Calculated properties

[r2SCAN+rVV10] amorphous SiO₂ (low density), one CO2 molecule, at rest in the deepest energy well of a single cell, centered 2.93 Å from the closest atom of the undisturbed matrix, with a closest contact of 2.94 Å between C and O (remark: the glass is a bond-switching model): Bader charge of the molecule = -0.01 e, longest bond length in the molecule = 1.171 Å, largest displacement of an atom of the glass = 0.10 Å, strain energy of the glass = 0.01 eV
[r2SCAN+rVV10] organosilicate glass (SiCOH) in porous form (methyl:Si = 2:3, cell formula Si₂₇C₁₈O₄₅H₅₄), one CH4 molecule, bottleneck of one cell, centre to nearest atom in the undisturbed glass: 2.79 Å, closest contact: H–H 2.40 Å, transition state (remark: the glass is a bond-switching model; what the saddle joins is unconfirmed; one of the path's saddles is unconfirmed, so the barrier may be too low; a lower path may be missing; the top is approximate, as no saddle converged): Bader charge of the molecule = 0.01 e, longest bond length in the molecule = 1.091 Å, largest displacement of an atom of the glass = 0.22 Å, strain energy of the glass = 0.03 eV